First-principles data

crystal	symmetry	system	theory	remark	result
Si(100)-(2×1):F with F–Si–Si–F dimers	-	O atom (in OH; bonded to H, and to Si of the surface; donating an H bond to O) of reacted H2O2 (split into 2 × OH (on Si)), at a coverage of 0.85/nm²	r2SCAN ΔSCF on r2SCAN+rVV10 geometries	other products may be lower	core-level O 1s binding energy (from the vacuum level of the adsorbate-free surface, calibrated to one measured line) 537.84 eV
substitutional N_O in the a-HfO₂-based stack between TiN(001) electrodes, O excess 5.2 nm⁻²	-	interface 1, a-HfO₂ side, 9.5 Å from the electrode's surface plane, site bonded to 4 Hf, 8.6×10¹³ /cm²	LAK	one site in one model	charge state at the electrode's Fermi level -1 e; number of Bader electrons that the electrode gains from the defect -0.34; Bader charge of the N atom -1.79 e
zinc blende Ge₀.₅Si₀.₅	-	Mg atom occupying a Ge lattice site (Mg_Ge), μ_i = μ_i(pure element) for every species	HSE	not checked against measurements	formation energy with Fermi level in mid gap 2.58 eV; most stable charge with Fermi level in mid gap -1 e; formation energy with Fermi level at valence band top (charge 0) 2.67 eV; formation energy with Fermi level at valence band top (charge -1) 3.12 eV; formation energy with Fermi level at valence band top (charge -2) 3.78 eV
ligand-exchange equilibrium [VF₅(OH)]⁻ + HF ⇌ [VF₆]⁻ + H₂O in water	-	-	PBE0-D3(BJ)/SMD//B3LYP-D4 with no outer waters	not checked against measurements, and ωB97M-V/SMD's mean absolute error on binding constants is 8.1 log units	log10 of the equilibrium constant at 25 °C 4.0
fragmentation of a free CoH molecule into Co⁺ + H⁻ by inelastic electron scattering	-	-	r2SCAN-D4//ωB97X-D3(BJ)	not checked against measurements	thermochemical threshold energy at 0 K 9.91 eV
a-InGaZnO₄ (cooling rate 270 K/ps)	-	O atom (bonded to 3 Ga; 2.71 Å from the defect) at an O vacancy (charge +2; the missing O was bonded to 1 Ga and 2 Zn; nearest metals Zn at 2.2 Å, Zn at 2.4 Å, Ga at 2.5 Å, Ga at 2.7 Å and Ga at 2.7 Å)	LAK on r2SCAN geometries	such values missed their lab check; a learned potential made the glass; includes a lasting rearrangement of the glass; the sign means little, as η is near 1	quadrupole coupling C_Q of ¹⁷O -3.54 MHz
Y₂Ir₃Ge₅	Ibam	r2SCAN-optimized geometry with lattice parameters c < a < b	GGA-PBEsol	-	product ρλ of resistivity and mean free path (constant mean free path, along a) 31.8 ×10⁻¹⁶ Ω m²; product ρλ of resistivity and mean free path (constant mean free path, along b) 28.0 ×10⁻¹⁶ Ω m²; product ρλ of resistivity and mean free path (constant mean free path, along c) 29.1 ×10⁻¹⁶ Ω m²; product ρλ of resistivity and mean free path (constant mean free path, from the conductivity's mean over directions) 29.6 ×10⁻¹⁶ Ω m²
homogeneous gas-phase protolytic reaction between SiBr₄ and HCOOH producing SiBr₃OCHO and HBr	-	-	ωB97M-V//ωB97X-D3(BJ)	-	reaction enthalpy at 298 K -3.6 kJ/mol; Gibbs energy of reaction at 100 °C and 1 bar -1.7 kJ/mol; Gibbs energy of reaction at 200 °C and 1 bar -1.1 kJ/mol; Gibbs energy of reaction at 300 °C and 1 bar -0.7 kJ/mol; Gibbs energy of reaction at 400 °C and 1 bar -0.4 kJ/mol
the reaction SiH2CH3* → CH3* + SiH2* on Mo(110)	-	-	harmonic transition-state theory on rev-vdW-DF2	this method missed its lab check on barriers	log10 of the forward rate constant in s⁻¹ (200 °C) 1.2; log10 of the forward rate constant in s⁻¹ (300 °C) 3.1; log10 of the forward rate constant in s⁻¹ (400 °C) 4.4; log10 of the backward rate constant in s⁻¹ (300 °C, per site at unit coverages) 2.7
hydroxylated monoclinic ZrO₂(-111), with 4.5 bridging OH per nm², after replacing 4.5 OH per nm² by Cl	-	reaction OH(surface) + 1/2 Cl2(g) → Cl(surface) + 1/2 O2(g) + 1/2 H2(g), surface unit cell of 1.33 nm²	rev-vdW-DF2//r2SCAN+rVV10	not checked against measurements	mean reaction energy (from zero up to this coverage) 1.25 eV
gas-phase ion-pair formation e⁻ + MoO2(NMe2) → MoO(NMe2)⁺ + O⁻ + e⁻	-	-	B2GP-PLYP-D3(BJ)//ωB97X-D3(BJ)	not checked against measurements	thermochemical threshold energy at 0 K 12.57 eV
the reaction MoO(NH)(OH)Cl2* → MoO(NH)(OH)Cl* + Cl* on Mo/N-terminated β-Mo2N(001)	-	-	rev-vdW-DF2	this method missed its lab check	activation barrier from the adsorbed reactant 0.07 eV
reaction WCl(NH₂)(g) + e⁻ → WCl⁺(g) + NH₂⁻(g) + e⁻	-	-	B2GP-PLYP-D3(BJ)//ωB97X-D3(BJ)	not checked against measurements; a ground state's spin is unsure	thermochemical threshold energy at 0 K 11.46 eV
isolated Si⁰–Ag⁰ atom pair	-	lowest electronic state found, relative to the separated-atom limit	scalar-relativistic ωB97M-V	not checked against measurements	interaction energy (0.5 Å apart) 1227.3 eV; interaction energy (0.6 Å apart) 703.6 eV; interaction energy (0.7 Å apart) 430.6 eV; interaction energy (0.8 Å apart) 272.4 eV; interaction energy (0.9 Å apart) 167.3 eV; interaction energy (1 Å apart) 102.2 eV
the transition state for diffusion of H into the Ru(10-10) surface	-	1.4 H atoms/nm², between its most stable site on the surface and that up to 2.15 Å deep	rev-vdW-DF2	-	height of H above the clean surface's top atoms -0.68 Å; distance from H to the nearest Ru 1.68 Å; Bader charge of H -0.21 e
cyclo[CH2CH2CH2CH2CHCH] adsorbed on Co(0001)	-	-	rev-vdW-DF2	-	zero-point energy change on adsorption -0.07 eV; net Bader charge on the adsorbate -0.37 e; work function change on adsorption (one adsorbate per 0.85 nm²) -1.12 eV; highest harmonic wavenumber of the adsorbate 2973 cm-1
TiN(111) with 1 ML NH on the next N sites and adsorbed RuO₄	-	coverage 1.08 × 10¹⁴ cm⁻², molecular state	rev-vdW-DF2	not checked against measurements; an idealized termination; a bond of the surface opens	adsorption energy (negative if bound) -2.09 eV
thermal ALD of CoAl on Al/Co-terminated CoAl(110) from Co(acac)3, then AlCl3, then H2	-	doses: 10 Pa for 2 s then 100 Pa for 10 s then 100 Pa for 10 s, with 5 s purges, acac: acetylacetonate	a mean-field microkinetic model on rev-vdW-DF2 (worse than guessing on published processes)	this model missed its lab check; the model has no sink for the precursor's carbon, so any that stays limits growth; self-limited growth, off the film's composition; not yet steady	net Al growth per cycle (400 °C) 0.25 atoms/nm²; net Co growth per cycle (400 °C) 0.67 atoms/nm²
rearranged bare β-Si₃N₄(0001) after 3-for-1 replacement of nitrogen by chlorine (1.3 N replaced per nm²)	-	surface unit cell of 1.50 nm²	r2SCAN+rVV10	a rebuilt layer, which a real surface needn't reach	mean Bader charge before the modification (surface Si bonded to 1 Cl of the added atoms) 3.09 e; mean Bader charge after the modification (surface Si bonded to 1 Cl of the added atoms) 3.16 e; mean length of the intact back bonds to N before the modification (surface Si bonded to 1 Cl of the added atoms) 1.771 Å; mean length of the intact back bonds to N after the modification (surface Si bonded to 1 Cl of the added atoms) 1.728 Å
gas-phase reaction PH2Br → PH + HBr	-	-	ωB97M-V//PBE0-D3(BJ)	not checked against measurements	reaction enthalpy at 298 K 236.7 kJ/mol; Gibbs energy of reaction at 298 K and 1 bar 199 kJ/mol; Gibbs energy of reaction at 500 K and 1 bar 173 kJ/mol; Gibbs energy of reaction at 700 K and 1 bar 146 kJ/mol
(101)-oriented α-cristobalite SiO₂ with a single-silanol surface concentration of 4.9 × 10¹⁴ cm⁻²	-	F atom (bonded to Al) of intact adsorbed AlF3, at a coverage of 0.61/nm²	r2SCAN ΔSCF on r2SCAN+rVV10 geometries	not checked against measurements	core-level F 1s binding-energy shift (relative to F bonded to Al in gaseous AlF3) -2.03 eV; initial-state part of the F 1s shift (relative to F bonded to Al in gaseous AlF3) -1.34 eV; final-state (screening) part of the F 1s shift (relative to F bonded to Al in gaseous AlF3) -0.69 eV
homogeneous gas-phase protolytic reaction between Ir(CH₂CHCH₂)(CO)₃ and HCOOH producing Ir(HCOO)(CO)₃ and CH₃CHCH₂	-	-	CCSD(T)//ωB97X-D3(BJ)	the same calculation in ωB97M-V missed its lab check on transition metals' reaction enthalpies	reaction enthalpy at 298 K -7.8 kJ/mol
4H-SiC	P6₃mc	Au atom occupying a Si lattice site (Au_Si), Si(h) site, total magnetization 2 μ_B (q = +1) and 3 μ_B (q = 0)	r²SCAN	from an extrapolated curve; such barriers missed their lab check, and real ones can be far lower	classical capture barrier from the configuration-coordinate curves (hole capture at charge 0) 0.01 eV
the gas-phase dissociative electron attachment e⁻ + GeMe2Br → GeMeBr + CH3⁻	-	-	B2GP-PLYP-D3(BJ)//ωB97X-D3(BJ)	not checked against measurements	thermochemical threshold energy at 0 K 1.75 eV